Simulation summary

formula & space group & functional & volumetric mass density [g cm⁻³] & E_compound − E_competing phases [meV per atom] & crystal binding energy relative to isolated atoms [eV atom⁻¹] & DOS at EF [per eV per atom] \\
\hline
Mg3B2O2 & R-3m, No. 166 & PBE & 3.09 & 53 & 4.86 & 0.11 \\